Task: estimate the WC result for a neutral lithium-on-antimony antisite defect in α-trilithium antimonide (24-atom cell, Sb-rich) (remark: doubtful: it includes the strain energy of another functional's geometry).
Answer: formation energy 4.76 eV

Q: What does DFT (r2SCAN) give for a neutral carbon vacancy (next to 6 Hf) in Hf₂TiC₃ [P-3m1, trigonal] (24-atom cell, from the pure elements)?
A: The formation energy is 1.79 eV.

Task: estimate the DFT (r2SCAN) result for a neutral germanium self-interstitial in SiGe₃O₈ [C2, monoclinic] (24-atom cell, from the pure elements).
Answer: formation energy 2.05 eV

Task: estimate the MACE-MPA-0 (machine-learned potential) result for a neutral aluminum vacancy in yttrium monoaluminate (YAlO₃) [Pnma, orthorhombic] (40-atom cell, from the pure elements).
Answer: formation energy 11.64 eV

Task: estimate the DFT (PBE) result for a neutral indium vacancy (site 1 of 2) in In₂Al₃Sb₅ [Cm, monoclinic] (30-atom cell, from the pure elements) (remark: doubtful).
Answer: formation energy 1.94 eV

Task: estimate the DFT-LDA result for a neutral phosphorus-on-nitrogen antisite defect in B₄PN₃ [P-43m, cubic] (64-atom cell, from the pure elements) (remark: doubtful: it includes the strain energy of another functional's geometry).
Answer: formation energy 2.51 eV

Q: What does DFT (PBEsol) give for a neutral Al vacancy (site 1 of 4) in CoAl7 [P-6m2] (32-atom cell, Al-rich)?
A: The formation energy is 1.95 eV.

Q: What does PET-MAD-S 1.6 (machine-learned potential) give for a neutral mercury self-interstitial in HgZn₄As₃ [P4/mmm, tetragonal] (32-atom cell, from the pure elements)?
A: The formation energy is 1.74 eV.

Q: What does DFT-LDA give for a neutral tin-on-silicon antisite defect (site 7 of 7) in SnSi₇C₆Ge₂ [Pm, monoclinic] (32-atom cell, from the pure elements) (remark: doubtful: it includes the strain energy of another functional's geometry)?
A: The formation energy is 1.97 eV.

Q: What does DFT (PBEsol) give for a neutral sulfur self-interstitial in Cd₃Zn₃S₂Te₄ [P3m1, trigonal] (36-atom cell, from the pure elements)?
A: The formation energy is 0.98 eV.

Q: What does DFT (PBEsol) give for a neutral W-on-Ta antisite in TaWC [P3m1] (27-atom cell, from the pure elements)?
A: The formation energy is 1.04 eV.

Q: What does SevenNet-l3i5 (machine-learned potential) give for a neutral silver vacancy in anti-CdI2-type disilver monofluoride (27-atom cell, F-rich)?
A: The formation energy is -0.45 eV.